Calculated properties

According to PBEsol ΔSCF on r2SCAN+rVV10 geometries, an O atom (in C4H10AlO4; bonded to C and Al; accepting an H bond from O) of the adsorbed product of the step O-AlMe(OiPr)* + O3 → O-Al(OiPr)(CH2-OOOH)* (earlier: AlMe2(OiPr) monomer binds at O-H and loses Me as CH4) on OH-terminated α-cristobalite SiO2(101) bearing 4.9 single Si–OH groups per square nanometer (0.61 nm⁻² coverage) (remark: not checked against measurements; the product may have lower forms) has a core-level O 1s binding-energy shift (relative to O bonded to C and Al in gaseous AlMe2(OiPr)) of 0.10 eV.